crystal & space group & case & theory & remark & result \\
\hline
MgAl2O4 with an amorphous structure & - & reaction Al-O + H2O → Al-OH + H-O of one molecule with one Al-O bond, at one 1.75 Å bond picked for a low product, with the attacked Al bonded to 4 O, and the leaving O to 2 Al and 1 Mg at angles of 96° and 132° to the bond & PBE0-D3(BJ) on r²SCAN+rVV10 geometries & a learned potential made the glass; the molecule falls apart with no barrier; the attacked bond doesn't fully break & computed band gap Eg of the simulation cell (Γ point, product) 6.19 eV \\
amorphous Si42C10O64 cell representing H-free SiOC with 9 at.% C & - & reaction Si-C + NH3 → Si-NH2 + H-C of one molecule with one Si-C bond, at one 1.96 Å bond picked for a low product, with the attacked Si bonded to 3 O and 1 C, and the leaving C to 4 Si at angles of 105°, 106° and 127° to the bond & r²SCAN+rVV10 & not checked against measurements; the glass is a bond-switching model; other bonds change too & energy of the unreacted molecule adjacent to the bond vs. the isolated molecule and guest-free glass -0.59 eV \\
amorphous indium gallium oxide with an atomic In:Ga ratio of 1:1 & - & O atom (bonded to 1 In and 2 Ga; 3.74 Å from the defect) (the higher in coupling of 2 such) at interstitial H (charge +1; as a hydroxyl; nearest metals Ga at 2.3 Å, Ga at 2.3 Å, Ga at 2.5 Å, Ga at 2.9 Å and In at 3.2 Å) & LAK on r²SCAN geometries & such values missed their lab check; a learned potential made the glass & ¹⁷O quadrupole coupling constant (C_Q) 5.07 MHz \\
Al–N bond-breaking reaction of the AlN model cluster Al(OH)2(H2O)-NHAl(OH)2(H2O) with HO2⁻ (O–O bond retained) in water & - & 3 further explicit waters, etchant at 1 mol/L, a path on which the metal first binds the new group & ωB97M-V/C-PCM//B3LYP-D4 & this method missed its lab check; includes the metal's uptake of water; the metal may hold too few waters; forms with a further bridge, which can be much lower, were left out & Gibbs energy change ΔG for forming the prereaction complex from the separated reactants at 25 °C -72.2 kJ/mol; Gibbs activation energy ΔG‡ of TS1 measured from the separate reactants (2 H transfers with formation of the Al-O bond, 25 °C) -17.5 kJ/mol; relative Gibbs energy ΔG of the intermediate (bond uncleaved, incoming non-water group bound to the metal, 25 °C, separated reactants as zero) -60.2 kJ/mol; free energy of the second transition state (Al–N bond breaking) relative to the isolated reactants at 25 °C -12.3 kJ/mol; Gibbs free energy of the product complex relative to the separated reactants at 25 °C -98.4 kJ/mol \\
third transition state in the aqueous cleavage of the B-O bond of B(OH)2-OPO(OH)2 (a cluster model of borophosphosilicate glass) by acid hydrolysis with H3O⁺ & - & 3 further explicit waters, etchant at 1 mol/L, associative path; at this point: B-O breaks & ωB97M-V/SMD//B3LYP-D4 & - & Wiberg bond index of the B–O bond to the leaving group 0.36; intrinsic atomic orbital (IAO) charge on the B center 0.93 e; IAO charge on the leaving O -0.94 e \\
clean Si(001)-2x1, rebonded SB-stepped & - & reaction Si3H8(g) → SiH(SiH3)2* + H* (dissociative adsorption) at two neighbouring rebonded atoms at a step's foot (bare Si and bare Si), 4.73 nm² cell & r²SCAN+rVV10 & this method missed its lab check on barriers; a structure isn't fully relaxed; other bonds change too; the steps were kept buckled, though a level form with spins is lower in some methods & reverse activation barrier Ea(rev) 2.16 eV \\
RuAl & Pm-3m & in uniaxial strain normal to (100), lateral lattice held & GGA-PBEsol & - & true stress at 1.2% elongation 3.86 GPa; true stress at 3% elongation 9.09 GPa; true stress at 6% elongation 16.5 GPa; true stress at 9% elongation 22.5 GPa; true stress at 12% elongation 27.3 GPa; true stress at 15% elongation 31.2 GPa \\
aqueous-phase rupture of the Sn–N linkage in Sn(OH)3-NHSn(OH)3, a molecular model of surface-oxidised tin nitride, by H2O2 whose O–O bond stays unbroken & - & 3 further explicit waters, etchant at 1 mol/L, a path on which the metal first binds the new group & ωB97M-V/C-PCM//B3LYP-D4 & this method missed its lab check; includes the metal's uptake of water; the metal may hold too few waters; forms with a further bridge, which can be much lower, were left out & Gibbs energy change ΔG for forming the prereaction complex from the separated reactants at 25 °C -95.2 kJ/mol; Gibbs energy of the first transition state relative to the separated reactants (Sn-O forms, Sn-O breaks and H transfer, 25 °C) 4.9 kJ/mol; relative Gibbs energy ΔG of the intermediate (bond uncleaved, incoming non-water group bound to the metal, 25 °C, separated reactants as zero) -84.2 kJ/mol; free energy of the second transition state (Sn–N bond breaking) relative to the isolated reactants at 25 °C -30.6 kJ/mol; Gibbs free energy of the product complex relative to the separated reactants at 25 °C -91.6 kJ/mol \\